DFT (r2SCAN) run on BiMgZnO2(AsO4) (space group P21/m) finished: net magnetization = 0.00 μB per atom
DFT (r2SCAN) run on cobalt nickel silicide (CoNi₇Si₈) (space group No. 2), (010) slab, NM calculation finished: surface energy = 2.01 J/m²
DFT (r2SCAN) run on hafnium tantalum carbide (Hf₅TaC₄) (space group No. 12), interstitial He atom finished: binding energy of a single interstitial He atom = -2.58 eV, ΔV_rel(He_i) = 4.9 Å3, difference in total cell magnetic moment (with minus without one interstitial He atom) = 0.00 μ_B
DFT (r2SCAN) run on Cu7Se4 (space group C2/m) finished: bulk elastic modulus = 43 GPa
DFT (r2SCAN) run on BaTi₈NbGa₂₆AlO₅(001) slab (space group No. 38) finished: surface energy = 0.63 J/m²
DFT (r2SCAN) run on ZrTi2Ru3 (space group Cmmm) finished: bulk elastic modulus = 213 GPa
DFT (r2SCAN) run on CdSc4Hf(AsO4)6 (space group Imm2), (010) surface finished: surface energy = 0.66 J/m²
HSEsol run on Ba₃Lu₂H₂O₅ (space group No. 129) finished: atomic volume = 16.8 Å3/atom